DFT results

[rev-vdW-DF2] cyclic surface species cyclo[C(CH2CH3)CH2CH2CH2CH2] on the mixed cobalt/silicon-terminated CoSi2(110) face: nearest-neighbour C_ads–Si_surf distance = 2.00 Å, maximum C-C bond length within the adsorbate = 1.56 Å
[rev-vdW-DF2] adsorbed CH on Sc–Si-terminated ScSi(010) (lattice constants ordered c < a < b): nearest-neighbour C_ads–Si_surf distance = 1.85 Å, nearest-neighbour C_ads–Sc_surf distance = 2.32 Å, C–H bond length in the adsorbate = 1.11 Å